amorphous In-Zn-O with In:Zn = 5:1, In atom (bonded to 5 O; 3.36 Å from the defect) at interstitial H (charge -1; as a hydroxyl; nearest metals In at 2.6 Å, In at 3.0 Å, In at 3.0 Å, In at 3.3 Å and In at 3.3 Å) / HSE06 on r2SCAN geometries (remark: such values missed their lab check, which had only other elements; a learned potential made the glass; the structure isn't a minimum in HSE06; it may ionize in a larger cell; metals trap two of the electrons, and in HSE06 such forms are almost never as stable as charge +1; includes a lasting rearrangement of the glass; the sign means little, as η is near 1) / quadrupole coupling C_Q of ¹¹⁵In 241 MHz
periclase (MgO), substitutional carbon on the oxygen site (C(O)), μ_tot(q = -1) = 1 μB, μ_tot(q = -2) = 0 μB / HISS (remark: this method missed its lab check) / transition level above valence band (-1/-2) 5.68 eV / transition level below conduction band (-1/-2) 2.13 eV
amorphous In-Ga-O with In:Ga = 1:2, In atom (bonded to 5 O at 2.03 to 2.31 Å), no defects, quench #8 / HSE06 on r2SCAN geometries (remark: such values missed their lab check, which had only other elements; a learned potential made the glass; the sign means little, as η is near 1) / quadrupole coupling C_Q of ¹¹⁵In -194 MHz
reaction Ir(hfac)(CO)2(g) + 3 O3(g) + 9/2 H2(g) → Ir(s) + CF3CHO(g) + CO2(g) + 3 CO(g) + 3 O2(g) + CH4(g) + H2O(g) + 3 HF(g), hfac: hexafluoroacetylacetonate / ωB97M(2) with measured sublimation enthalpies (remark: the same calculation in ωB97M-V missed its lab check) / reaction enthalpy at 298 K -12.62 eV
β-Si3N4 (P63/m, #176), hafnium–carbon defect pair (Hf(Si)–C(Si)), charge 0, atom: Hf with 5 N at 2.00 to 2.37 Å, part of the defect / r²SCAN / Bader charge of Hf (ground state) 2.39 e
wurtzite ZnO, lithium–copper defect pair (Li(i)–Cu(Zn)), charge state +1, total spin 1/2, approximate point group C1 / PBEsol on HSE06 geometries / net spin on all the Cu atoms 0.54 electrons / net spin on all the Li atoms 0.00 electrons / net spin on all the O atoms 0.41 electrons / net spin on all the Zn atoms 0.06 electrons
gas-phase abstraction pathway from RhH(CO)4 + CF3 to Rh(CO)4 + CHF3 / ωB97M-V//ωB97X-D3(BJ) (remark: this method missed its lab check on activation energies) / activation enthalpy at 298 K (from separated reactants, doublet path) -3.5 kJ/mol
hydroxylated monoclinic HfO2(001), with 7.6 bridging OH per nm², reaction O-TaCl4* + H2O → O-TaCl3(OH)* + HCl (co-reactant's ligand exchange; following O-H* + TaCl5 → O-TaCl4* + HCl; the grafted Ta is bonded to two O of the surface), computational cell spanning 1.06 nm^2 / rev-vdW-DF2//r2SCAN+rVV10 (remark: not checked against measurements) / adsorption energy before reaction (negative if bound) -1.09 eV / reaction energy (from the separated reactants to the separated products, at the best site found) -0.25 eV
adlayer of Me-amd on Co/Si-terminated CoSi2(110), 1.62 nm² cell, Me-amd: N,N'-dimethylacetamidinate / optB88-vdW//rev-vdW-DF2 (remark: not checked against measurements; a forced packing, past saturation) / mean formation energy per adsorbate (4.3 per nm², against CH4(g), NH3(g) and H2(g)) 3.79 eV / mean formation energy per adsorbate (4.9 per nm², against CH4(g), NH3(g) and H2(g)) 4.41 eV
amorphous In-Ga-Zn oxide (In:Ga:Zn = 10:1:1), O atom (bonded to 3 In and 1 Zn at 1.99 to 2.29 Å), defect-free, quenched sample 6 / r²SCAN (remark: such values missed their lab check; a learned potential made the glass) / quadrupole coupling C_Q of ¹⁷O 2.06 MHz / field-gradient asymmetry η 0.79
O_i near the Al2O3/GaN(0001) interface, 5.1 Å into amorphous Al2O3 from interface 2 (N face, (000-1), of GaN against Al2O3), bonded to 2 Al + 1 O at charge 0 and to 3 Al at charge -2 / HSE06 (remark: one site in one model; a metastable level; the defect moves or rebonds away from this site; its depth differs with its charge; this method missed its lab check; includes rebonding) / vertical level above valence band of GaN (charge -1 to -2) 3.63 eV / relaxation energy after the vertical transition (charge -1 to -2) 2.67 eV / mass-weighted displacement ΔQ between the charge states (-1/-2) 5.3 amu^½ Å
amorphous In-Zn-O with In:Zn = 1:2, O atom (neighbours Zn at 1.88 Å (which has 4 O), In at 2.10 Å (5 O), In at 2.13 Å (5 O)), no defects, quench #4 / r²SCAN (remark: not checked against measurements; a learned potential made the glass) / initial-state O 1s binding-energy shift (relative to its element's mean in the defect-free film) 0.07 eV
clean (110) surface of molybdenum, band of the antisymmetric C-H stretch of CH3 bonded to three Mo (one mode per cell) at the reacting site after the step GaMe3 → GaMe2* + Me*, slab model with a cell area of 1.1 nm² / rev-vdW-DF2 (remark: the product may have lower forms) / mean length of the stretching bonds 1.132 Å
ZrO2-on-SiO2 dielectric stack on the (001) surface of silicon, O atom (bonded to 2 Si at 1.63 to 1.64 Å with an angle of 166°; 2.8 Å from the defect's centre; 2.8 Å into the amorphous SiO2 from the Si/SiO2 interface at the channel's upper face) at interstitial H (charge 0; spin moment 1 μB; 1.3 Å into the amorphous SiO2 from the Si/SiO2 interface at the channel's upper face) in a stack / r2SCAN ΔSCF on HSE06 geometries (remark: atoms' shifts narrowly missed their lab check; one small model of the interface; the mean of any spin-split line) / core-level O 1s binding-energy shift (relative to the same atom without the defect) -0.04 eV
a-In–Ga–Zn–O with cation ratio In:Ga:Zn = 2:3:1, In atom (bonded to 6 O; 3.92 Å from the defect) at an O vacancy holding one H (charge -1; as H on metal; the missing O was bonded to 1 In, 1 Ga and 2 Zn; nearest metals Zn at 1.8 Å, Zn at 1.9 Å, Ga at 2.1 Å, In at 2.4 Å and In at 3.4 Å) / LAK on r2SCAN geometries (remark: such values missed their lab check, which had only other elements; a learned potential made the glass; metals trap two of the electrons, and in HSE06 such forms are almost never as stable as charge +1; the sign means little, as η is near 1) / quadrupole coupling C_Q of ¹¹⁵In -282 MHz
amorphous In-Ga-Zn oxide (In:Ga:Zn = 4:1:1), O atom (bonded to 1 In, 1 Ga and 1 Zn at 1.83 to 2.12 Å), defect-free, quenched sample 7 / r²SCAN (remark: such values missed their lab check; a learned potential made the glass) / quadrupole coupling C_Q of ¹⁷O 2.97 MHz / field-gradient asymmetry η 0.83
the reaction SiH3CH3* → CH3* + SiH3* on Si-terminated TaSi2(10-12) precovered with 15.7 F per nm², 1.53 nm² cell / harmonic transition-state theory on r2SCAN+rVV10//rev-vdW-DF2 (remark: the same calculation in rev-vdW-DF2 missed its lab check on clean surfaces' barriers; the layer has a lower arrangement that the search missed; the barrier may be too high, as the path starts above the reactants' lowest state; the surface itself rearranges; counts from the reactant's rearranged layer; the top may be too high, as its layer is in a higher form than the reactant's; the search may have missed a lower arrangement of the layer; may include a further rebuilding of the surface) / log10 of the reaction probability per collision from the gas (300 °C, if the layer doesn't block it) -15.3
IrAl3 intermetallic (P63/mmc, #194), (0001) surface, stepped Na3As-type slab (15.5 Å thick, 8.53 × 8.53 Å cell, 60° between cell vectors), one of its two surfaces, Ir at 1.20 Å depth below the top atom / r²SCAN (remark: r2SCAN probably overstates the clean faces' magnetism; may depend on the slab's thickness) / Bader charge -4.91 e / shortest Ir-Al distance 2.402 Å
pristine am-Al2O3 surface, C atom (in C2H5O; bonded to 2 H, O and C) of reacted EtOH (split into C2H5O (on Al) and H (on O)), adsorbed at a surface density of 0.90 × 10¹⁴ per cm² / HSE06 ΔSCF on r2SCAN+rVV10 geometries (remark: one small patch, and a learned potential made the glass; other products may be lower) / core-level C 1s binding energy (from the vacuum level of the adsorbate-free surface, calibrated to one measured line) 291.81 eV
fluorinated C-type In2O3(111) with 3.4 bridging F per nm², recoil ejection of F from the surface, 50° off-normal (outward) kick at a random open azimuth on the outermost F atom, 2-fold F-In bonded to the surface, 1.78 nm² surface cell at 0 K / r2SCAN molecular dynamics (remark: not checked against measurements) / outward kinetic energy left to the F once it has escaped (estimated after a recoil of 9.617 eV) 0.15 eV / outward kinetic energy left to the F once it has escaped (estimated after a recoil of 10.58 eV) 0.49 eV / outward kinetic energy left to the F once it has escaped (estimated after a recoil of 11.78 eV) 0.98 eV
wurtzite GaN (P63mc), Fe on Ga's site next to a vacancy of N, in its lowest form at each charge / HSE06 (remark: not checked against measurements) / change in formation energy at a hydrostatic volume change of -1.5% (charge +1, Fermi level at the valence band top) -17 meV / change in formation energy at a hydrostatic volume change of +1.5% (charge +1, Fermi level at the valence band top) 1 meV / change in formation energy at -2% biaxial strain in the (001) plane (charge +1, Fermi level at the valence band top) -4 meV / change in formation energy at +2% biaxial strain in the (001) plane (charge +1, Fermi level at the valence band top) 23 meV / change in formation energy at -1% strain under uniaxial stress along [100] in the most favourable orientation (charge +1, Fermi level at the valence band top) 36 meV / change in formation energy at +1% strain under uniaxial stress along [100] in the most favourable orientation (charge +1, Fermi level at the valence band top) 20 meV
reaction MoCp2* + H* → Mo(Cp)* + CpH* on Si-terminated Mo5Si3(110) / harmonic transition-state theory on rev-vdW-DF2 (remark: this method missed its lab check on barriers; the saddle is only one stage's, and another may be higher; the barrier may be far too high, as the path may not begin at the reactant's lowest pose; DFT didn't follow the whole path; the saddle is mainly another motion than the bond's breaking) / log10 of the forward rate constant in s⁻¹ (200 °C, per site at unit coverages) -10.0 / log10 of the forward rate constant in s⁻¹ (300 °C, per site at unit coverages) -6.0 / log10 of the forward rate constant in s⁻¹ (400 °C, per site at unit coverages) -3.2 / log10 of the backward rate constant in s⁻¹ (300 °C, per site at unit coverages) -12.0
gallium aluminum antimonide (GaAlSb2) (P-4m2, #115), substitutional bismuth on the antimony site (Bi(Sb)), ordered alloy, chemical potentials referenced to the elemental phases / HSE06 (remark: not checked against measurements) / formation energy with Fermi level in mid gap 0.52 eV / most stable charge with Fermi level in mid gap 0.00 e / formation energy with Fermi level at valence band top (charge 0) 0.52 eV
gas-phase oxygen transfer WCp2 + N2O → WOCp2 + N2 / ωB97X-D3(BJ) / activation entropy at 298 K and 1 bar (from separated reactants, triplet path) -157.6 J/(mol K) / zero-point contribution to the activation enthalpy (from separated reactants, triplet path) 2.6 kJ/mol
amorphous Ga-Zn-O with Ga:Zn = 2:1, O atom (of a hydroxyl; neighbours Ga at 1.94 Å (which has 5 O), Ga at 2.01 Å (5 O); H at 0.983 Å; 0.98 Å from the defect) at interstitial H (charge +1; as a hydroxyl; nearest metals Ga at 2.4 Å, Ga at 2.5 Å, Zn at 2.8 Å, Zn at 2.9 Å and Zn at 3.3 Å), spectrum broadened by 1 eV, photon energies calibrated using the experimental ZnO peak / r2SCAN with a full core hole (remark: not checked against measurements; a learned potential made the glass; includes a lasting rearrangement of the glass) / peak cross-section of the O K-edge absorption (the only peak) 1.39 Mb
TiN(111) with a complete NH monolayer at the would-be N positions, surface Ti atom (bonded to 3 N, and to 3 O of the adsorbate; 1.0 Å above the adsorbate-free surface's top heavy atom) beside intact adsorbed O3, adsorbed at a surface density of 1.08 × 10¹⁴ per cm² / RPBE ΔSCF on r2SCAN+rVV10 geometries (remark: its lab check passed, but had no case like this; an idealized termination; its calibration, in a metal, may not carry over; at best metastable, as a reacted form is lower; a bond of the surface opens) / core-level Ti 2p3/2 binding energy (from the Fermi level, calibrated to one measured line) 455.68 eV
slab of Ge(110) whose top-layer atoms are each capped with one H, etch step (*Ge)(*GeH)2Ge(OCH3) + HCl(g) → (*Ge)(*GeH)GeCl(OCH3) + *GeH2 (HCl breaking the Ge-Ge chain bond), lateral cell size: 1.36 nm² / HSE06-D3(BJ)//r2SCAN+rVV10 (remark: its k-points omit Γ, so the gap may be too wide) / calculated gap of the thin slab with its surface states (before the step) 2.48 eV / highest occupied level of the slab (before the step, relative to vacuum) -5.02 eV / lowest unoccupied level of the slab (before the step, relative to vacuum) -2.54 eV / calculated gap of the thin slab with its surface states (at the transition state) 2.12 eV / calculated gap of the thin slab with its surface states (with the products adsorbed) 2.30 eV
HCOOH* → CHOH* + O* on Rh(111) already carrying 3.0 × 10¹⁴ PF3/cm², periodic surface cell of 1.01 square nanometres / harmonic transition-state theory on r2SCAN+rVV10//rev-vdW-DF2 (remark: the same calculation in rev-vdW-DF2 missed its lab check on clean surfaces' barriers; the barrier may be too high, as the path starts above the reactants' lowest state; the slab's lower magnetic state isn't used) / log10 of the forward rate constant in s⁻¹ (200 °C) 1.3 / log10 of the forward rate constant in s⁻¹ (300 °C) 3.2 / log10 of the forward rate constant in s⁻¹ (400 °C) 4.5
a-Sn-Zn-O (Sn:Zn = 1:1) containing an H_i defect / HSE06 (relaxed in HSE06) (remark: a learned potential made the glass; not checked against measurements; the RPA puts such levels lower in energy; some of its traps are shallow in r2SCAN, and may ionise in a larger cell) / standard deviation over samples of the transition level (+1/-1, between each charge's most stable site) 0.22 eV
SiO2(101) surface in the α-cristobalite phase with a silanol number of 4.9 OH/nm² (single silanols), etch step (*O)TiF3 + H2O(g) → *OH + TiF3(OH)(g) (H2O breaking the last Ti-O back bond; once the site has reacted with 2 HF; Ti in place of the reacting Si atom; the site also has a dative bond to *OH), lateral cell size: 1.63 nm² / rev-vdW-DF2//r2SCAN+rVV10 (remark: r2SCAN+rVV10 missed its lab check on barriers; a higher saddle may lie on the way; the saddle covers only a later part of the step) / activation barrier (from the adsorbed state) 0.86 eV / transition-state energy (relative to the separated reactants) 0.32 eV / overall barrier (largest rise from any state to a later one, desorption included) 1.16 eV
ZrO2 in space group Pca2₁ (No. 29), (011)-oriented film under -3% epitaxial (biaxial) strain, coherent polarization switching through the tetragonal phase / r²SCAN (remark: not checked against measurements) / switching barrier 29.7 meV per formula unit / spontaneous polarization (half the charge switched along c) 57.8 μC/cm²
Ga_i in amorphous Ga2O3, Fermi energy at midgap / r2SCAN+rVV10 on r2SCAN geometries (remark: not checked against measurements; a learned potential made the glass) / most stable charge state 3 e